RPBE//r²SCAN+rVV10 run on Ir(111) with 1.0 F per nm² on its terrace, etch step *IrF + *F → IrF2(g) (the Ir is an adatom, and takes F from the terrace), 1.02 nm² cell (remark: not checked against measurements) finished: reaction energy (to the adsorbed products, before desorption) = 0.19 eV
PBE0-D3(BJ) on r²SCAN+rVV10 geometries run on amorphous hydrogenated silicon with 10 at.% hydrogen content (simulated as H12Si108), one NH3 molecule, lowest-energy interstitial site of one cell, centre 2.64 Å from the nearest pristine host atom, shortest nonbonded contact H···H 1.87 Å (remark: not checked against measurements; a learned potential made the glass; bonds of the glass change; counted from a lower form of the glass) finished: solution energy (from the free gas, negative if bound) = -1.46 eV
r2SCAN meta-GGA run on amorphous InGaZnO4, O atom (neighbours Ga at 1.94 Å (which has 6 O), Ga at 1.96 Å (5 O), Ga at 1.97 Å (5 O), Zn at 2.25 Å (4 O); 3.95 Å from the defect) at interstitial H (charge -1; as H on metal; nearest metals Ga at 1.7 Å, Zn at 1.7 Å, Ga at 3.0 Å, In at 3.3 Å and Ga at 3.4 Å) (remark: such values missed their lab check; a learned potential made the glass; the structure isn't a minimum in HSE06; usually not the lowest form at this charge) finished: quadrupole coupling C_Q of ¹⁷O = -1.46 MHz, field-gradient asymmetry η = 0.54
scalar-relativistic LDA run on free pair of neutral zinc and bismuth atoms, head-on impact, CM-frame energies, lowest electronic state obtained (remark: not checked against measurements) finished: distance of closest approach (at 300 eV) = 0.922 Å, distance of closest approach (at 1000 eV) = 0.681 Å, distance of closest approach (at 3000 eV) = 0.501 Å